Calculated properties

* MgRu2Ga2 (P4/mbm): r2SCAN mean Bader charge (Mg) 1.55 e, mean Bader charge (Ru) -0.99 e, mean Bader charge (Ga) 0.22 e
* CsK3Na2Bi2 (P3m1): r²SCAN+rVV10 field gradient Vzz (Cs) -3.48 ×10²¹ V/m², field gradient's asymmetry (Cs) 0.00, quadrupole coupling size (Cs) 0.289 MHz, highest NQR line (Cs) 0.062 MHz
* double perovskite Cs2LiLuCl6: r²SCAN+rVV10 mean Bader basin volume (Cs) 35.5 Å³, mean Bader basin volume (Li) 3.8 Å³, mean Bader basin volume (Lu) 13.0 Å³, mean Bader basin volume (Cl) 31.0 Å³
* NiRh2Zn4 (I4/mmm): r2SCAN states at the Fermi level 0.17 per eV per atom
* Sc4Zn2In5 (P2/m): r2SCAN (remark: metallic, and in good metals electrons carry most of the heat) bulk over shear modulus 1.98, longitudinal sound speed 4.37 km/s, transverse sound speed 2.40 km/s, mean sound speed 2.67 km/s, Debye temperature 287 K, minimum lattice thermal conductivity 0.66 W/(m K)
* PbZnVO4(OH) (Pnma): r2SCAN nearest neighbours (O–H) 0.98 Å, nearest neighbours (V–O) 1.67 Å, nearest neighbours (Zn–O) 1.98 Å, nearest neighbours (Pb–O) 2.43 Å
* NaTl2InCl6 (I4/m): r2SCAN r2SCAN gap without the coupling 3.88 eV
* La2Ag2In (P4/mbm): r2SCAN electrons per atom (filled shells, In 5s) 1.3, band centre from the Fermi level (filled shells, In 5s) -5.29 eV, electrons per atom (filled shells, In 5p) 2.3, band centre from the Fermi level (filled shells, In 5p) -1.51 eV
* LaIr3AuB (P6/mmm): r2SCAN (remark: metallic, and in good metals electrons carry most of the heat) bulk over shear modulus 2.70, longitudinal sound speed 4.40 km/s, transverse sound speed 2.19 km/s, mean sound speed 2.46 km/s, Debye temperature 288 K, minimum lattice thermal conductivity 0.75 W/(m K)
* Ni2IrPt2 (R-3m): r2SCAN interband ε2 (0.5 eV) 111, interband ε2 (0.75 eV) 86, interband ε2 (1 eV) 65, interband ε2 (1.25 eV) 53, interband ε2 (1.5 eV) 38, interband ε2 (2 eV) 21
* V5Fe6Al (Immm): r2SCAN calculated band gap 0.00 eV
* Tl2PbBr2F2 (I4/mmm): r²SCAN+rVV10 hole mass (in the ab plane) 0.44 m_e
* Sc10Al3Sb3 (P-62m): r2SCAN elastic constant (C11) 164 GPa, elastic constant (C12) 52.6 GPa, elastic constant (C13) 32.8 GPa, elastic constant (C33) 132 GPa, elastic constant (C44) 55.1 GPa
* AcMgTlH (P4/nmm): r2SCAN unscreened plasma energy of free electrons 3.74 eV, least unscreened plasma energy over polarisations 3.06 eV, lowest plasmon 10.85 eV, sunlight absorbed by an opaque piece 48 %, daylight through a 10 nm film 21 %, width of hyperbolic range 0.00 eV
* C8H14O8 (P-1): r²SCAN+rVV10 elastic constant (C44) 8.6 GPa, elastic constant (C55) 7.7 GPa, elastic constant (C66) 12.0 GPa, elastic constant (C14) 0.8 GPa, elastic constant (C15) 0.3 GPa, elastic constant (C16) 3.2 GPa
* Ti6AlBi (Amm2): r2SCAN plasma frequency 1.74 eV, rms Fermi velocity 1.67 ×10⁵ m/s, resistivity times mean free path 29.1 ×10⁻¹⁶ Ω m², lowest plasma frequency 1.56 eV, highest plasma frequency 1.83 eV, resistivity times mean free path along best axis 26.5 ×10⁻¹⁶ Ω m²
* Au3InSn2 (I4/mmm): r2SCAN (remark: elastically unstable) elastic constant (C11) 87.1 GPa, elastic constant (C12) 93.3 GPa, elastic constant (C13) 51.6 GPa, elastic constant (C33) 146 GPa, elastic constant (C44) -1.4 GPa, elastic constant (C66) 43.8 GPa
* Cu5Al (C2/m): r2SCAN states at the Fermi level 0.28 per eV per atom
* MgHfZrIn (P4/nmm): r2SCAN formation energy -0.15 eV/atom
* Ca2CuTaO6 (P21/m): HSE06 calculated band gap 1.02 eV
* GdHoCu2O2S2 (P4mm): r2SCAN formation energy -2.24 eV/atom
* Cs2GaBr5 (I4mm): r²SCAN+rVV10 distance to the next valence band 0.22 eV
* TlTbP2Se6 (P21): r²SCAN+rVV10 shifted to the HSE06 gap refractive index at 589 nm (along b) 3.04, refractive index at 589 nm (at 16° from a) 3.04, refractive index at 589 nm (at 17° from c) 3.13
* Zr2ZnP (P21/m): r2SCAN interband ε2 (0.5 eV) 33, interband ε2 (0.75 eV) 28, interband ε2 (1 eV) 22, interband ε2 (1.25 eV) 23, interband ε2 (1.5 eV) 21, interband ε2 (2 eV) 16
* Cs2TiI5 (I4mm): r²SCAN+U+rVV10 shifted to the HSE06 gap refractive index at long wavelengths 1.90, electronic permittivity 3.60, refractive index at 589 nm 1.98, birefringence at long wavelengths 0.003, birefringence at 589 nm 0.011, onset of direct absorption at 1 per μm 3.18 eV
* LiYbGaF6 (P-31c): r2SCAN plasma frequency 1.01 eV, rms Fermi velocity 1.28 ×10⁵ m/s, resistivity times mean free path 180 ×10⁻¹⁶ Ω m², lowest plasma frequency 1.00 eV, highest plasma frequency 1.02 eV, resistivity times mean free path along best axis 173 ×10⁻¹⁶ Ω m²
* Mg2AgIn8 (P4/mmm): r2SCAN (remark: metallic, and in good metals electrons carry most of the heat) bulk over shear modulus 6.52, longitudinal sound speed 2.90 km/s, transverse sound speed 1.03 km/s, mean sound speed 1.17 km/s, Debye temperature 121 K, minimum lattice thermal conductivity 0.33 W/(m K)
* ZrCuAl (Imm2): r2SCAN states at the Fermi level per eV per atom of its element (Zr 4d) 1.15, states at the Fermi level per eV per atom of its element (Cu 3d) 0.13, states at the Fermi level per eV per atom of its element (Al 3p) 0.25
* C12H22ClNO4 (P21): r²SCAN+rVV10 mean Bader basin volume (C) 7.4 Å³, mean Bader basin volume (H) 5.9 Å³, mean Bader basin volume (O) 15.3 Å³, mean Bader basin volume (N) 10.3 Å³, mean Bader basin volume (Cl) 33.8 Å³
* KFe2(HSeO3)(SeO3)3 (P2): r²SCAN+U energy above hull 0.0 meV/atom, density 3.90 g/cm³
* C14H18Br4GeN2 (Cmce): r²SCAN+rVV10 field gradient Vzz (N) -2.61 ×10²¹ V/m², field gradient's asymmetry (N) 0.55, quadrupole coupling size (N) 1.29 MHz, highest NQR line (N) 1.14 MHz, field gradient Vzz (Ge) 1.15 ×10²¹ V/m², field gradient's asymmetry (Ge) 0.63
* CoAlCr4S8 (F-43m): r2SCAN energy above hull 0.0 meV/atom, cohesive energy 4.32 eV/atom, density 3.72 g/cm³